Computed values

compound, space group, system, theory, result, measured
Ba2RuTaO6, P4/mmm, -, r2SCAN, mean density of states in a window of roughly ±0.2 eV centred on EF 0.199 states/eV per atom; near-EF spin polarization -75.48 %; largest local spin magnetic moment μ_spin 0.856 Bohr magnetons, -
Ti4C3, R3m, -, r2SCAN, mean density of states in a window of roughly ±0.2 eV centred on EF 0.412 states/eV per atom, -
MgNi4Si, P-6m2, at 10 GPa, PBEsol, mean density of states in a window of roughly ±0.2 eV centred on EF 0.572 states/eV per atom, -
FeBrCl, -, atomically thin sheet, PBEsol, mean density of states in a window of roughly ±0.2 eV centred on EF 0.772 states/eV per atom; near-EF spin polarization -100 %; largest local spin magnetic moment μ_spin 3.425 Bohr magnetons, -
W, Im-3m, -, r2SCAN, mean density of states in a window of roughly ±0.2 eV centred on EF 0.396 states/eV per atom; average Fermi velocity 8.708 10⁵ m/s; G_VRH 159.7 GPa; Young's modulus (Voigt–Reuss–Hill average) 412.6 GPa; c11 572.3 GPa; c12 210.0 GPa, "shear modulus 160 GPa (isotropic-solid value), Young's modulus 410 GPa (bcc, 293 K), C11 523 GPa (cubic, single crystal, 298 K, adiabatic), C12 204 GPa (bcc, 298 K)"
AlTiC2, P4/mmm, -, PBEsol, mean density of states in a window of roughly ±0.2 eV centred on EF 0.518 states/eV per atom; average Fermi velocity 4.282 10⁵ m/s; G_VRH 114.6 GPa; Young's modulus (Voigt–Reuss–Hill average) 293.9 GPa; c11 396.3 GPa; c12 167.8 GPa, -
TaTiSe2Te2, P-6m2, -, PBE, mean density of states in a window of roughly ±0.2 eV centred on EF 0.748 states/eV per atom, -
InNi2Sb, Fm-3m, at 8 GPa, PBE, mean density of states in a window of roughly ±0.2 eV centred on EF 0.471 states/eV per atom; average Fermi velocity 4.674 10⁵ m/s, -